First-principles data

At the GGA-PBEsol level, MgZn5TeSSe4 in No. 8 (remark: doubtful) shows a one-third of the trace of the high-frequency dielectric tensor of 6.984 and a long-wavelength refractive index n_∞ averaged over polarisation directions of 2.643.
According to HLE16, YTl2BiS4 in No. 10 has a one-third of the trace of the high-frequency dielectric tensor of 7.061 and a long-wavelength refractive index n_∞ averaged over polarisation directions of 2.657.
According to AK13, wolframite-type ScTaO4 in P2/c (-1% uniaxial strain along [010]) has a one-third of the trace of the high-frequency dielectric tensor of 4.641 and a long-wavelength refractive index n_∞ averaged over polarisation directions of 2.154.
At the r2SCAN+D3(BJ)-ATM level, AlRhF6 in R-3 shows a one-third of the trace of the high-frequency dielectric tensor of 2.700, a long-wavelength refractive index n_∞ averaged over polarisation directions of 1.643 and an optical birefringence (extraordinary minus ordinary) of 0.036.